Calculations on Pm-3m NbRh3(100) on Fd-3m ZnGa2O4(100) with r2SCAN+rVV10 with HSE06 band edges (remark: this method failed a lab check: a barrier's change between two metals on one substrate) yield an Ec − EF at the interface of 0.70 eV and an EF − Ev at the interface of 3.72 eV.

Calculations on Sc₅Si₃ on top of Si(001), with Al segregation with r2SCAN with HSE06 band edges (remark: this method failed its lab check) yield an Ec − EF at the interface of 0.19 eV and an EF − Ev at the interface of 0.93 eV.

Calculations on the amorphous Si₀.₇Hf₀.₃O₁.₇₁N₀.₁₉/GaN interface with r2SCAN with hybrid band edges (remark: a learned potential made the glass; this method failed a lab check: barrier for electrons) yield an electron barrier height of 3.323 eV.

With r2SCAN+rVV10 with HSE06 band edges, we obtain for Zn(0001) on YCuS₂(001) (remark: this method failed a lab check: a barrier's change between two metals on one substrate) an Ec − EF at the interface of 0.71 eV and an EF − Ev at the interface of 1.94 eV.

With r2SCAN+rVV10 with HSE06 band edges, we obtain for YSe(100) on ZnGeAs₂(100) (remark: this method failed a lab check: a barrier's change between two metals on one substrate) an Ec − EF at the interface of 0.40 eV and an EF − Ev at the interface of 0.62 eV.

Calculations on P6/mmm ZrB2(10-11) on Ia-3 Gd2O3(110) with r2SCAN+rVV10 with HSE06 band edges (remark: this method failed a lab check: a barrier's change between two metals on one substrate; 4f levels left out) yield an Ec − EF at the interface of 1.15 eV and an EF − Ev at the interface of 4.24 eV.

With r2SCAN+rVV10 with HSE06 band edges, we obtain for TiSi(210) on ZnWO₄(010) (remark: this method failed a lab check: a barrier's change between two metals on one substrate) an Ec − EF at the interface of 0.33 eV and an EF − Ev at the interface of 4.02 eV.

With r2SCAN+rVV10 with HSE06 band edges, we obtain for SrPd₅(101̄0) on BaSrTi₂O₆(110) [perovskite (100)] (remark: this method failed a lab check: a barrier's change between two metals on one substrate) an Ec − EF at the interface of 0.09 eV and an EF − Ev at the interface of 3.21 eV.

With r2SCAN with HSE06 band edges, we obtain for Pt3Ga on 3C-SiC(110) (remark: this method failed its lab check) an Ec − EF at the interface of 0.67 eV and an EF − Ev at the interface of 1.55 eV.

Calculations on Ta₃S₂(010) on Sr₃V₂O₈(011̄2) with r2SCAN+rVV10 with HSE06 band edges (remark: this method failed a lab check: a barrier's change between two metals on one substrate) yield an Ec − EF at the interface of 1.68 eV and an EF − Ev at the interface of 3.56 eV.

Calculations on Pt₂B(0001) on La₂GeI₂(0001) with r2SCAN+rVV10 with HSE06 band edges (remark: this method failed a lab check: a barrier's change between two metals on one substrate) yield an Ec − EF at the interface of 0.01 eV and an EF − Ev at the interface of 0.62 eV.

With r2SCAN with HSE06 band edges, we obtain for Hf₃Si₂ on top of Si(001), with Ir segregation (remark: this method failed its lab check) an Ec − EF at the interface of 0.47 eV and an EF − Ev at the interface of 0.65 eV.